DFT results

Task: estimate the DFT-r2SCAN result for O-deficient site (V_O) with added F close to the a-SiO2/a-InGaZnO4 interface (z = 6.4 Å into amorphous InGaZnO4, with z = 0 at interface 1) (remark: one site in one model; a nearby site is lower; a lower state of another sort isn't counted; a lower structure may be missing; not checked against measurements).
Answer: energy required to remove the F atom to a free atom, with the Fermi level at the VBM of amorphous InGaZnO4 4.02 eV, energy released on binding a free F atom, with the Fermi level at mid-gap of amorphous InGaZnO4 4.78 eV and F binding energy with EF at the conduction band edge of a-InGaZnO4 (free-atom reference, positive = bound) 5.53 eV